Q: What does LDA give for the (116) tetragonal V₂Re surface [I4/mmm]?
A: The vacuum work function is 4.32 eV.

Task: estimate the r2SCAN result for the (111) surface of ZrSn [Cmcm].
Answer: vacuum work function 4.25 eV

Q: What does r2SCAN+rVV10 give for the (010) orthorhombic Cs₅Sc₄O₈ surface [Cmmm]?
A: The vacuum work function is 2.31 eV.

Q: What does PBEsol give for the (0001) rhombohedral Hf₃Ti₂N₆ surface [R3̄m]?
A: The vacuum work function is 3.99 eV.

Task: estimate the r2SCAN result for the (110) tetragonal Fe₅Co₄ surface [I4/mmm].
Answer: vacuum work function 4.90 eV

Q: What does r2SCAN give for the (121) tetragonal Pd₄Sb surface [I4/m]?
A: The vacuum work function is 4.88 eV.

Q: What does r2SCAN give for the (101̄8) hexagonal Ti₃Ir₂AlB₄ surface [P6₃/mmc]?
A: The vacuum work function is 4.52 eV.

Q: What does r2SCAN give for the (105) tetragonal CaNi₂As₂ surface [I4/mmm] (non-spin-polarized)?
A: The vacuum work function is 3.50 eV.